Compound & System & Functional & Kinetic energy of AlF along the surface normal at t = 7.77 fs [eV] & Kinetic energy of AlF along the surface normal at t = 15.92 fs [eV] & Kinetic energy of AlF along the surface normal at t = 26.68 fs [eV] & Kinetic energy of AlF along the surface normal at t = 37.68 fs [eV] & Kinetic energy of AlF along the surface normal at t = 50.56 fs [eV] & Kinetic energy of AlF along the surface normal at t = 65.28 fs [eV] \\
\hline
initially bare Al(110), then modified (added F: 8.9 per nm²) & recoil ejection of AlF from the surface, kick along the outward normal to the group AlF as a whole, which has 4 Al-F and 1 Al-Al bonds to the surface and whose Al lies 1.43 Å below the highest atom, 0.90 nm² cell at 0 K, one trajectory after a recoil of 11.63 eV & r2SCAN molecular dynamics & 10.10 & 7.44 & 5.31 & 4.09 & 2.98 & 2.07 \\